Calculated properties

| crystal | symmetry | case | theory | result | expt. |
|---|---|---|---|---|---|
| Ba2TiNbO6 | P4/mmm | at 5 GPa | MACE-MPA-0 (machine-learned potential) | lowest zone-centre optic mode frequency (negative when imaginary) 82.93 1/cm | - |
| Ba3W2O8 | No. 166 | - | SevenNet-l3i5 (machine-learned potential) | lowest zone-centre optic mode frequency (negative when imaginary) -173.3 1/cm | - |
| CdZnTe2 | No. 156 | -2.4% (0001) biaxial strain | bond-order (force field) | lowest zone-centre optic mode frequency (negative when imaginary) 61.04 1/cm | - |
| SbB5N6 | No. 38 | - | PET-OMat-S+D3(BJ) (machine-learned potential) | lowest zone-centre optic mode frequency (negative when imaginary) -347.6 1/cm | - |
| Al4PAsSb2 | No. 6 | - | PET-OMat-S (machine-learned potential) | lowest zone-centre optic mode frequency (negative when imaginary) 61.00 1/cm | - |
| NaAuO2 | C2/m | - | PBE+U | lowest zone-centre optic mode frequency (negative when imaginary) 125.0 1/cm | - |
| CoNiTe2 | P-3m1 | -2% uniaxial strain along [0001] | DFT-PBE | lowest zone-centre optic mode frequency (negative when imaginary) 84.72 1/cm | - |
| rock-salt vanadium carbide | - | -1% (001) biaxial strain | GFN1-xTB (tight binding) | lowest zone-centre optic mode frequency (negative when imaginary) 408.2 1/cm | - |
| fluorite-type PtSn2 | Fm-3m | -2.4% biaxial strain in the (001) plane | PET-OMat-S (machine-learned potential) | lowest zone-centre optic mode frequency (negative when imaginary) 120.2 1/cm | - |
| Ge2SeTe | P4/mmm | - | DFT (LDA) | lowest zone-centre optic mode frequency (negative when imaginary) -110.2 1/cm | - |
| TiNiAl2 | No. 139 | - | MACE-MPA-0 (machine-learned potential) | lowest zone-centre optic mode frequency (negative when imaginary) 151.0 1/cm | - |
| CaGaGeH | No. 156 | -1% (0001) biaxial strain | DFT-r2SCAN | lowest zone-centre optic mode frequency (negative when imaginary) 147.0 1/cm | - |
| Mg3SiTe | Pmmm | - | DFT (LDA) | lowest zone-centre optic mode frequency (negative when imaginary) -151.9 1/cm | - |
| δ′-niobium nitride | No. 194 | [0001] axis strained uniaxially by +2% | optB88-vdW | lowest zone-centre optic mode frequency (negative when imaginary) 170.2 1/cm | - |
| wurtzite copper(I) chloride | - | - | DFT-PBEsol | lowest zone-centre optic mode frequency (negative when imaginary) 39.91 1/cm | - |
| Al2AsSb | P3m1 | +2% uniaxial strain along [1-100], other dimensions held | PET-OMAD-S+D3(BJ) (machine-learned potential) | lowest zone-centre optic mode frequency (negative when imaginary) 40.10 1/cm | - |
| gallium(II) sulfide | No. 187 | - | PBE+D3(BJ) | lowest zone-centre optic mode frequency (negative when imaginary) 24.13 1/cm | - |
| 2H-CuInO2 | P63/mmc | - | DFT (LDA) | lowest zone-centre optic mode frequency (negative when imaginary) 37.20 1/cm | - |
| BAs | P63/mmc | - | GFN1-xTB (tight binding) | lowest zone-centre optic mode frequency (negative when imaginary) -205.3 1/cm | - |
| WSn2 | No. 180 | - | MACE-MPA-0 (machine-learned potential) | lowest zone-centre optic mode frequency (negative when imaginary) 50.94 1/cm | - |
| hexagonal gallium nitride | - | - | DFT-PBEsol | lowest zone-centre optic mode frequency (negative when imaginary) 136.4 1/cm; average electronic part of the relative permittivity 5.902; static refractive index n(0) averaged over directions 2.429 | electronic permittivity = 5.35, refractive index = 2.4 (hexagonal) |
| GeSiO4 | Cmmm | +1% uniaxial strain along [010] | PET-MAD-S 1.6 (machine-learned potential) | lowest zone-centre optic mode frequency (negative when imaginary) 198.1 1/cm | - |
| InAlBi2 | No. 166 | - | MACE-MPA-0 (machine-learned potential) | lowest zone-centre optic mode frequency (negative when imaginary) 44.25 1/cm | - |
| chalcopyrite silver gallium selenide | No. 122 | - | MACE-MPA-0 (machine-learned potential) | lowest zone-centre optic mode frequency (negative when imaginary) 26.84 1/cm | - |